the elementary step Al(CH3)2BrCl* + * → Al(CH3)2Br* + Cl* on Al3Ti(110) with Al termination was studied in harmonic transition-state theory on r2SCAN+rVV10//rev-vdW-DF2 (remark: the same calculation in rev-vdW-DF2 missed its lab check on barriers; the path may rise further; only an estimate, as no saddle converged; further bonds break past the saddle), where its log10 k_fwd (s⁻¹) at 200 °C equals 6.6, its log10 k_fwd (s⁻¹) at 300 °C equals 7.6 and its log10 k_fwd (s⁻¹) at 400 °C equals 8.4. Within harmonic transition-state theory on r2SCAN+rVV10//rev-vdW-DF2, SiICH3(a) → CH3(a) + SiI(a) at the Si-terminated TaSi2(10-12) surface (remark: the same calculation in rev-vdW-DF2 missed its lab check on barriers; the surface itself rearranges) is found to have a log10 k_fwd (s⁻¹) at 200 °C of 3.0, a log10 k_fwd (s⁻¹) at 300 °C of 4.6, a log10 k_fwd (s⁻¹) at 400 °C of 5.7 and a log10(k_rev/s⁻¹) at 300 °C, per site at unit coverages of 0.2. the reaction Mo(NH2)I4* → Mo(HI)(NH)I3* on Mo/N-terminated β-Mo2N(001) was studied in harmonic transition-state theory on optB88-vdW//rev-vdW-DF2 (remark: the same calculation in rev-vdW-DF2 missed its lab check on barriers; only an estimate, as no saddle converged), where its log10 k_fwd (s⁻¹) at 200 °C equals -1.6, its log10 k_fwd (s⁻¹) at 300 °C equals 1.3 and its log10 k_fwd (s⁻¹) at 400 °C equals 3.3. the reaction SiO* → O* + Si* on Al/Ni-terminated NiAl(110) was studied in harmonic transition-state theory on optB88-vdW//rev-vdW-DF2 (remark: the same calculation in rev-vdW-DF2 missed its lab check on barriers), where its log10 k_fwd (s⁻¹) at 200 °C equals 7.3, its log10 k_fwd (s⁻¹) at 300 °C equals 8.2, its log10 k_fwd (s⁻¹) at 400 °C equals 8.9, its log10(k_rev/s⁻¹) at 300 °C, per site at unit coverages equals 9.9 and its log10 of the reactive sticking coefficient at 300 °C equals 0.0. the reaction Mo(PF2)(PF3)2* → Mo(PF2)(PF3)* + PF3* on Mo(110) was studied in harmonic transition-state theory on optB88-vdW//rev-vdW-DF2 (remark: the same calculation in rev-vdW-DF2 missed its lab check on barriers; further bonds break past the saddle), where its log10 k_fwd (s⁻¹) at 200 °C equals 8.5, its log10 k_fwd (s⁻¹) at 300 °C equals 9.2, its log10 k_fwd (s⁻¹) at 400 °C equals 9.7 and its log10(k_rev/s⁻¹) at 300 °C, per site at unit coverages equals 3.0. the reaction AlCl2* → AlCl* + Cl* on Al-terminated γ-TiAl(110) was studied in harmonic transition-state theory on RPBE//rev-vdW-DF2, where its log10 k_fwd (s⁻¹) at 200 °C equals 9.5, its log10 k_fwd (s⁻¹) at 300 °C equals 10.0, its log10 k_fwd (s⁻¹) at 400 °C equals 10.4 and its log10(k_rev/s⁻¹) at 300 °C, per site at unit coverages equals 11.6. the reaction cod* → cyclo[CH2CH2CHCHCH2CHCHCH]* + H* on Rh(211) (cod: 1,5-cyclooctadiene) was studied in harmonic transition-state theory on RPBE//rev-vdW-DF2, where its log10 k_fwd (s⁻¹) at 200 °C equals 7.5, its log10 k_fwd (s⁻¹) at 300 °C equals 8.4, its log10 k_fwd (s⁻¹) at 400 °C equals 9.0, its log10(k_rev/s⁻¹) at 300 °C, per site at unit coverages equals 6.2 and its log10 of the reactive sticking coefficient at 300 °C equals -1.7. Al(N(CH3)2)Cl* → Al(N(CH3)2)* + Cl* on Al-terminated RuAl(100) was studied in harmonic transition-state theory on r2SCAN+rVV10//rev-vdW-DF2 (remark: the same calculation in rev-vdW-DF2 missed its lab check on barriers), where its log10 k_fwd (s⁻¹) at 200 °C equals 5.2, its log10 k_fwd (s⁻¹) at 300 °C equals 6.5, its log10 k_fwd (s⁻¹) at 400 °C equals 7.4 and its log10(k_rev/s⁻¹) at 300 °C, per site at unit coverages equals 10.2.